At the r2SCAN level, LiTlSSe (No. 24) (remark: without LO-TO splitting) shows a top optical phonon of 361 cm⁻¹.
According to PBEsol, NaCuS (No. 129) has a volume of 16.3 Å³ per atom.
At the PBEsol level, Y2Ag2TeSSe2 (No. 8) shows a bulk modulus of 58 GPa.
At the r2SCAN level, chalcopyrite MgSiAs2 shows a static permittivity of 10.8.
According to r2SCAN, CdAl2SeTe3 (No. 1) (uniaxial strain ∥ [010]: +3%) (remark: without LO-TO splitting) has a top optical phonon of 345 cm⁻¹.
At the PET-OMAD-S (machine-learned potential) level, TaMoSi2P2 (No. 99) shows a volume of 14.3 Å³ per atom.
According to BLYP, NiGe (No. 129) has an energy of formation of -0.06 eV per atom.
According to r2SCAN+D3(BJ)-ATM, Zr3Ti3Te4 (No. 38) has a density of states within about 0.4 eV of the Fermi level of 0.662 states/eV per atom and an energy of mixing from Zr3Te2 and Ti3Te2 in the I4/mmm structure of 41.33 meV/atom.